| Formula | Space group | System | Method | Remark | EA [eV] | expt. |
|---|---|---|---|---|---|---|
| HgKSe | - | film with its surfaces parallel to the (001) planes, ≈7-Å-thick layer with the outermost K substituted by Tl, indices in the ordered crystal's lattice basis | optB88-vdW | - | 3.59 | - |
| AlBN2(010) slab | Pc, #7 | 16.9 Å thick layer | DFT-r2SCAN | - | 1.75 | - |
| Zn2CdMgSe4(010) slab | Cm, #8 | 6.2 Å thick layer | DFT-r2SCAN | - | 3.55 | - |
| zirconium tetrafluoride | - | atomically thin sheet | DFT-r2SCAN | - | 4.04 | - |
| aluminum niobate(001) slab | P2/c, #13 | 4.9 Å thick layer | DFT-HSE06 | - | 3.70 | - |
| Sn3GeSi2(010) slab | Cm, #8 | 8.5 Å film with H-terminated surfaces | DFT-r2SCAN | - | 3.39 | - |
| perovskite calcium metaplumbate(001) slab | - | 11.3 Å thick layer | DFT-PBEsol | - | 5.31 | - |
| CuH | P63mc | (11-20) surface, 4.2 Å film | DFT-PBEsol | - | 3.86 | - |
| ZnHgBe2Se4(010) slab | Cm, #8 | 9.7 Å thick layer | TASK | - | 3.25 | - |
| Hg2Mg3Se5(100) slab | I-4m2, #119 | 8.5 Å thick layer | DFT-HSE06 | - | 4.13 | - |
| RbPS3(110) slab | Immm, #71 | 10.7 Å thick layer | DFT-HSE06 | - | 2.80 | - |
| ZnKSb(11-20) slab | P-6m2, #187 | 9.0 Å thick layer | HSEsol | - | 2.55 | - |
| strontium orthostannate(110) slab | Cmce, #64 | 7.8 Å thick layer | r2SCAN+D3(BJ) | - | 2.15 | - |
| MgRa2F6(100) slab | I4/mmm, #139 | 8.2 Å thick layer | DFT-HSE06 | - | 1.29 | - |
| Zr3Se4Te2 | - | atomically thin sheet | DFT-r2SCAN | - | 5.01 | - |
| PbBa4At4 | - | film with its surfaces parallel to the (001) planes, ≈11-Å-thick layer with the outermost At substituted by Cl, indices in the ordered crystal's lattice basis | DFT-PBEsol | - | 2.09 | - |
| zircon-type hafnium silicate(110) slab | - | 7.0 Å thick layer | vdW-DF-C09 | - | 3.57 | - |
| Al5AsSb4(100) slab | Imm2, #44 | 4.3 Å thick layer | MS-PBEl | - | 3.60 | - |
| GaSe | - | neutral Se-on-Ga antisite in a sheet, 36-atom cell | DFT-HSE06 | doubtful | 4.80 | - |
| zinc selenide(11-20) slab | R3m, #160 | 4.0 Å thick layer | DFT-PBEsol | - | 3.26 | ZnSe (cubic, F-43m): electron affinity 4.09 eV |
| LiCsCl2(100) slab | P4/nmm, #129 | 12.1 Å thick layer | PBEsol+D3 | - | 1.40 | - |
| ZrP2O6F2 | P-3m1 | sheet, 2 layers | r2SCAN-L | - | 3.47 | - |
| Li5NBr2(010) slab | Immm, #71 | 14.9 Å thick layer | DFT-r2SCAN | - | 1.53 | - |
| ZnCdMg2O4(100) slab | I-42m, #121 | 11.8 Å thick layer | vdW-DF2 | - | 6.43 | - |
| LaZnPO | P4/nmm | (101) surface, 10.9 Å film | DFT-HSE06 | - | 1.27 | - |
| BaSiF6 | R-3m | (11-20) surface, 14.4 Å film | DFT-PBEsol | - | 1.46 | - |
| Pb4S2TeSe | - | atomically thin sheet | DFT-PBEsol | doubtful | 3.16 | - |
| Zn3Mg2Se2Te3(11-20) slab | R3m, #160 | 4.3 Å thick layer | DFT-r2SCAN | - | 3.01 | - |
| InAl3PAs3 | P3m1 | (11-20) surface, 10.1 Å film | DFT-PBEsol | - | 4.00 | - |
| silicon phosphide | R-3m, #166 | atomically thin sheet, 2-layer | HISS | - | 3.96 | - |
| platinum disulfide | - | atomically thin sheet | DFT-HSE06 | - | 4.24 | - |
| Mo2STe3 | C2/m, #12 | atomically thin sheet, 2-layer | DFT-r2SCAN | - | 3.74 | - |